DFT results

Calculations on an ordered monolayer of the phosphonic acid C8H19O3P (R-PO(OH)2 → RPO3H* + ½ H2, R = octyl) on unfunctionalized RuAl(110) (molecular coverage 3.99 nm⁻², 1 per periodic cell) with optB88-vdW on rev-vdW-DF2 geometries (remark: not checked against measurements; r2SCAN+rVV10's magnetism here may be an artefact; noisy by about 0.05 eV) yield a work function of the bare surface of 4.91 eV. Calculations on a Tc atom occupying a Si lattice site in β-silicon nitride (charge +2, spin 1/2, about Cs symmetry, nucleus: Si with 4 N at 1.71 to 1.78 Å, 3.02 Å from the atom with the most spin, mean of 2 alike) with r²SCAN on HSE06 geometries (remark: the isotropic part lacks core polarization) yield an isotropic part of the ²⁹Si hyperfine tensor of -19.4 MHz and a ²⁹Si anisotropic hyperfine parameter b (with A∥ = a + 2b) of -2.20 MHz. Calculations on an ordered monolayer of the carboxylic acid C13H10O2 (R-COOH → RCOO* + H*, R = biphenyl-4-yl, H* on a surface anion) on adsorbate-free rutile-type TiO2(110) (molecular coverage 2.61 nm⁻², 1 per periodic cell) with rev-vdW-DF2 (remark: this kind of calculation missed its lab check; sensitive to the slab's thickness) yield a SAM thickness (uncoated surface's top atom to molecules' top atom, H atoms excluded) of 6.5 Å. With RPBE//rev-vdW-DF2, we obtain for the dissociation of adsorbed MoO2Cl2 into adsorbed MoO2Cl and Cl on C2H5-precovered Mo(110) (3.6 C2H5 per nm²) (1.12 nm² surface supercell) (remark: the layer rearranges into a higher form than its reference, and a lower one may exist; it may split as it lands; no saddle, and the path may rise further) a barrier along the proposed path, relative to the adsorbed reactant of 0.24 eV. Calculations on the reaction Ti(CH3)2(Cp)* → Ti(CH3)2* + (Cp)* on Si/Ti-terminated C54-TiSi2(131) (axes a < b < c) with rev-vdW-DF2 (remark: this method puts whole depositions too far uphill) yield a ΔrE for separately adsorbed species of -0.48 eV. With optB88-vdW//rev-vdW-DF2, we obtain for the reaction Ta(NH2)I3* → Ta(NH)I3* + H* on N-terminated ε-TaN(10-11) (remark: this method puts whole depositions too far uphill; a pose with a barely broken bond is lower) a ΔrE for separately adsorbed species of -0.10 eV. With r²SCAN on r²SCAN+rVV10 geometries, we obtain for an As atom (bonded to 3 H, and to Cu of the surface) of intact adsorbed AsH3 on pristine copper (100) substrate (coverage 0.99 × 10¹⁴ cm⁻²) a Bader effective charge of arsenic in the ground state of 0.73 e, an As Bader charge (core-hole state, incl. hole charge) of 0.46 e and a core-hole-induced increase in the adsorbate's Bader electron count (overestimates CT) of 0.68. With LAK on r²SCAN geometries, we obtain for a Ga atom (neighbours O at 1.85, 1.85, 1.86 and 1.92 Å; nearest metal Ga at 3.00 Å; 2.15 Å from the defect) at an O vacancy with one H 2.3 Å away (charge 0; as H on metal; the missing O was bonded to 3 Ga; the metals nearest to the vacant site are Ga at 1.8 Å, Ga at 2.0 Å, Ga at 2.2 Å, Ga at 3.1 Å and Zn at 3.4 Å) in amorphous oxide of Ga and Zn in the atomic ratio 5:1 (remark: not checked against measurements; a learned potential made the glass; the isotropic part lacks core polarization; this form is never the stable one in HSE06) a Fermi contact term of the ⁶⁹Ga nucleus of 17.7 MHz, a ⁶⁹Ga principal hyperfine coupling (smallest in magnitude) of 6.1 MHz, an intermediate-magnitude ⁶⁹Ga A-tensor principal component of 10.0 MHz and a principal ⁶⁹Ga HFCC (largest in magnitude) of 37.0 MHz. With harmonic transition-state theory on RPBE//rev-vdW-DF2, we obtain for the reaction Ir(MeCp)(cod)* → Ir(cyclo[C(CH2)CHCHCHCH])(cod)* + H* on Ir(100) (cod: 1,5-cyclooctadiene) (remark: an adsorbate's ring lies on the surface, and has nearly left its metal) a log10 of the site-normalized backward rate constant in s⁻¹ at unit coverages, 300 °C of -8.8. With r2SCAN, we obtain for Ar trapped at a vacancy of Si in RhSi (Pnma) (Ar next to 6 Rh and 4 Si) a shortest Ar-Rh interatomic distance of 2.46 Å, a shortest Ar-Si interatomic distance of 2.94 Å and an Ar–vacancy distance (vacancy on the nearest ideal Si site) of 0.27 Å. Calculations on C on Si's site near the interface of SiO2 on Si(001) (model 3) (a-SiO2 side, 1.4 Å from interface 2, site with 4 O nearest neighbors) with HSE06 (remark: one site in one model; this method missed its lab check) yield an isotropic C-13 hyperfine coupling of the atom with the largest spin density, charge state -1 of 94.1 MHz. Calculations on one impact of a neutral 35 eV Ar atom on adsorbate-free amorphous InGaZnO4 (normal incidence, impact parameters 0.86 Å to O (2.0 Å deep) and 1.02 Å to Zn (2.0 Å deep), slab at 0 K, depth measured from the topmost host atom, positive inward) with r²SCAN molecular dynamics (remark: one trajectory, not a mean; a learned potential made the glass) yield an E_kin,slab(t = 1 fs) of 0.00 eV, an E_kin,slab(t = 6 fs) of 0.00 eV, an E_kin,slab(t = 11 fs) of 0.00 eV, an E_kin,slab(t = 16.1 fs) of 0.11 eV, an E_kin,slab(t = 21.7 fs) of 2.68 eV and an E_kin,slab(t = 24.7 fs) of 7.94 eV. Calculations on Cl on C's site next to Ga on Si's site in 4H-SiC (P63mc) (4H polytype, charge -1, spin 1/2, on the hexagonal site of C and the hexagonal site of Si, about C1 symmetry, nucleus: Si with 4 C at 1.89 Å and 1 Si at 2.63 Å, 2.63 Å from the atom with the most spin) with HSE06 yield a Voronoi atomic spin population ρ of 0.060 electrons, a site-projected net spin of s character (PAW sphere) of 0.002 electrons, a p-orbital spin population in the atom's PAW sphere of 0.002 electrons and a d-projected spin magnetization within the atom's PAW sphere of 0.015 electrons. With harmonic transition-state theory on optB88-vdW//rev-vdW-DF2, we obtain for adsorbed HCOOH → adsorbed CHOH + adsorbed O on Ru(10-15) bearing 2.4 Me-amd ligands per nm² (1.69 nm² cell, Me-amd: N,N'-dimethylacetamidinate) (remark: the same calculation in rev-vdW-DF2 missed its lab check on clean surfaces' barriers; any barrier to entering the layer is left out) a decadic logarithm of the reactive sticking coefficient at 300 °C in the absence of blocking by the layer of -2.6. Calculations on a Cl atom (bonded to 2 Ga) of intact adsorbed Ga2Cl6 on OH-terminated α-cristobalite SiO2(101) bearing 4.9 single Si–OH groups per square nanometer (coverage 0.61 × 10¹⁴ cm⁻²) with r²SCAN+rVV10 (remark: partly dissociated, with a bond stretched by over 18%) yield a distance from Cl to its nearest bonded Ga neighbour of 2.27 Å, a longest Cl–Ga bond of 2.37 Å and a height relative to the topmost heavy atom of the surface before adsorption of 0.8 Å. With HSE06 on r²SCAN geometries, we obtain for an In atom (bonded to 5 O and 1 H; to 6 O without the defect; 1.87 Å from the defect) at an O vacancy with one H 4.0 Å away (charge -1; as H on metal; the missing O was bonded to 2 In and 2 Zn; the metals nearest to the vacant site are In at 1.3 Å, In at 1.7 Å, In at 2.8 Å, Zn at 3.8 Å and Ga at 3.8 Å) in amorphous indium gallium zinc oxide with an atomic ratio of In:Ga:Zn = 3:1:2 (remark: such values missed their lab check, which had only other elements; a learned potential made the glass; metals trap two of the electrons, and in HSE06 such forms are almost never as stable as charge +1) a ¹¹⁵In NQCC (C_Q) of 121 MHz. Calculations on an O atom (bonded to 3 In and 1 Zn; 3.71 Å from the defect) at interstitial H (charge +1; as a hydroxyl; nearest metals Zn at 2.2 Å, In at 2.6 Å, In at 2.7 Å, In at 2.7 Å and In at 2.9 Å) in amorphous oxide of In and Zn in the atomic ratio 1:1 with HSE06 on r²SCAN geometries (remark: such values missed their lab check; a learned potential made the glass) yield a C_Q (e²qQ/h) of ¹⁷O of -2.17 MHz. With ωB97M-V/SMD//B3LYP-D4, we obtain for aqueous Ga-O scission with HCl as the etching species (Ga(OH)2(H2O)-OGa(OH)2(H2O) cluster for Ga2O3) (explicit solvation by 3 extra waters, 1 molar etchant in preassociated form, bond from metal to entering group formed first) (remark: this method missed its lab check; the metal has fewer neighbors than in many solids, so may react far more easily than its film; the metal may hold too few waters; ωB97M-V's barriers on metals are below measured ones; forms with a further bridge, which can be much lower, were left out) an in vacuo electronic energy contribution to the free energy of activation at 25 °C of 24.0 kJ mol⁻¹, a solvation part of ΔG_act (continuum model, T = 25 °C) of 4.3 kJ mol⁻¹, a ΔZPVE term in ΔG‡ (25 °C) of -2.2 kJ mol⁻¹ and an entropic barrier −TΔS‡ at 25 °C of 3.1 kJ mol⁻¹. With r²SCAN+rVV10, we obtain for the short-circuited CoSi2/o-Hf0.5Zr0.5O2/CoSi2 heterostructure (polar Pca2_1 phase, Si-terminated electrodes, all layers (001)-oriented) (8 cation planes thick, ordered alloy, fluorite-type CoSi2 strained to fit the film, abrupt single-domain model, polarization counted from cubic fluorite, with 1/2 H added for each outermost cation at its top interface, polarized away from the top interface) (remark: not checked against measurements; the electrode is strained by up to 5.1%) a shift in the top-electrode electron injection barrier, referenced to the stoichiometric interface of -0.16 eV. Calculations on an O atom (bonded to 1 Ga and 3 Zn; 3.44 Å from the defect) at interstitial H (charge -1; as a hydroxyl; nearest metals Zn at 2.2 Å, Zn at 2.4 Å, Zn at 2.4 Å, Zn at 2.5 Å and Zn at 2.6 Å) in amorphous Ga-Zn oxide (Ga:Zn = 1:2) with HSE06 on r²SCAN geometries (remark: such values missed their lab check; a learned potential made the glass; metals trap two of the electrons, and in HSE06 such forms are almost never as stable as charge +1; includes a lasting rearrangement of the glass) yield a C_Q (e²qQ/h) of ¹⁷O of 3.16 MHz. Calculations on perovskite CaTiO3:Ba,Zr (1 Ba_Ca + 1 Zr_Ti per 8 f.u.) (P1, one SQS, σij = 0, pseudocubic frame with a ≤ b ≤ c) with LDA (remark: not checked against measurements; the perovskite cell's tilts and polarity may come from its cation order) yield a max(abs(α − 90°), abs(β − 90°), abs(γ − 90°)) of 0.1 deg. Calculations on the H interstitial complexed with a Be atom occupying a Ga lattice site in monoclinic gallium oxide (charge +1, spin 1/2, on the Ga site with 4 O at a mean 1.84 Å, about C1 symmetry, nucleus: Be with 4 O at 1.58 to 1.79 Å, part of the defect, 1.73 Å from the atom with the most spin) with r²SCAN on HSE06 geometries yield an isotropic part of the beryllium-9 hyperfine coupling tensor of 2.81 MHz, a ⁹Be dipolar HFC constant A_dip (A∥ = A_iso + 2A_dip) of -1.04 MHz, a beryllium-9 nuclear quadrupole coupling constant (NQCC) of -0.79 MHz and a Voronoi atomic spin population ρ of -0.006 electrons. Calculations on a Si vacancy complexed with a substitutional Te dopant in silicon (charge 0, spin 1, about C3v symmetry, nucleus: Te with 3 Si at 2.60 Å, part of the defect, 3.53 Å from the atom with the most spin) with r²SCAN on HSE06 geometries (remark: the ground state is unsure) yield a Voronoi atomic spin population ρ of 0.024 electrons. Calculations on a slab model of the orthorhombic Pbcn HfO2 (010) surface (free-standing, 6 cation layers) (indexed with a = 4.9 Å, b = 5.7 Å, c = 5.2 Å, coverage of 2 H2O per 25 Å² on each surface) with r²SCAN+rVV10 (remark: not checked against measurements; it may have no barrier to the lower form; sensitive to the arrangement of H; only metastable) yield an effective coordination number in cation layer 1, counted from the surface with the higher vacuum level of 5.8, an effective coordination number in cation layer 2, counted from the surface with the higher vacuum level of 5.9, an effective coordination number in cation layer 3, counted from the surface with the higher vacuum level of 5.9, an effective coordination number in cation layer 4, counted from the surface with the higher vacuum level of 5.9, an effective coordination number in cation layer 5, counted from the surface with the higher vacuum level of 5.9 and an effective coordination number in cation layer 6, counted from the surface with the higher vacuum level of 5.8. With ωB97X-D3(BJ), we obtain for the gas-phase protolysis Ru(acac)3 + HI → Ru(acac)2I + Hacac (Hacac: acetylacetone (enol), acac: acetylacetonate) a ΔS‡ (298 K, 1 bar, doublet path, vs. separated reactants) of -162.1 J/(mol K) and a ZPE correction to the doublet barrier height measured from the isolated reactants of 15.9 kJ mol⁻¹. Calculations on the reaction Al(CH3CH(CH2)CH3)I2* → Al(CH3CH(CH2)CH3)I* + I* on Al/Cu-terminated θ-CuAl2(101) with r²SCAN+rVV10//rev-vdW-DF2 (remark: this method puts whole depositions too far uphill) yield a ΔrE for separately adsorbed species of -0.09 eV. With HSE06, we obtain for C_O + H near the interface of amorphous HfO2 on amorphous In3GaZn2O8 (distance from interface 2 into the amorphous In3GaZn2O8: 6.4 Å) (remark: one site in one model; the passivant doesn't stay bonded at the defect) a total spin magnetic moment (q = +6) of 1 Bohr magnetons and a highest Hirshfeld atomic spin density, on C, q = +6 of 0.50 Bohr magnetons. With HSE06-D3(BJ)//r²SCAN+rVV10, we obtain for the etch step CF4(g) → CF3 (near the surface, with no covalent bond to it) + F (on 1 Cu), with the surface's Cu-Cu and Cu-Cu formed (CF4 breaking its C-F bond) on (111) face of Cu2O with no preadsorbed species (1.24 nm² supercell) (remark: not checked against measurements; its electronic state is in doubt; the surface is metastable, as it has a lower form) a forward barrier from the adsorbed state of 2.20 eV, a saddle-point energy relative to the separated-reactant asymptote of 2.02 eV, an Ea (reverse) of 0.10 eV and an overall barrier height (largest energy of any state relative to any preceding state) of 2.20 eV. Calculations on W migration by the vacancy mechanism in V2AlC (P63/mmc) (on Al's site, paired with a vacancy of Al) with optB86b-vdW on r²SCAN geometries (remark: the same calculation in r2SCAN missed its lab check) yield a Q at fixed vacancy concentration of 1.35 eV. Calculations on an isolated 1.41 nm thick (100) slab of trimolybdenum silicide (Pm-3n) (11 atomic layers thick, Mo/Si-terminated on both sides, at 300 K, current parallel to the better-conducting in-plane <100> axis) with RPBE on rescaled r²SCAN geometries (remark: not checked against measurements) yield a width-normalised ballistic conductance for a chemical potential shift of -0.2 eV of 11.0 G₀/nm, a width-normalised ballistic conductance for a chemical potential shift of -0.1 eV of 12.5 G₀/nm, a width-normalised ballistic conductance for a chemical potential shift of +0.1 eV of 13.0 G₀/nm and a width-normalised ballistic conductance for a chemical potential shift of +0.2 eV of 12.9 G₀/nm. Calculations on HI* → H* + I* on IrAl(110) (Al/Ir-terminated) with 4.9 I/nm² preadsorbed (1.02 nm² surface supercell) with optB88-vdW//rev-vdW-DF2 (remark: not checked against measurements) yield a ΔrE for separately adsorbed species of -1.04 eV. Calculations on an In atom (neighbours O at 2.11, 2.15, 2.23, 2.23, 2.29 and 2.36 Å; nearest metal Ga at 3.15 Å; 3.82 Å from the defect) at an O vacancy (charge +2; the missing O was bonded to 1 In, 1 Ga and 1 Zn; nearest metals Ga at 1.9 Å, Zn at 2.0 Å, In at 2.6 Å, Ga at 3.3 Å and Ga at 3.3 Å) in amorphous indium gallium zinc oxide with an atomic ratio of In:Ga:Zn = 2:1:2 with r²SCAN ΔSCF (remark: not checked against measurements; a learned potential made the glass; includes a lasting rearrangement of the glass; without the cell's charged background, about 0.2 eV higher per unit of positive charge) yield an In 3d chemical shift in binding energy, referenced to the average of all In sites in the defect-free film of 0.35 eV.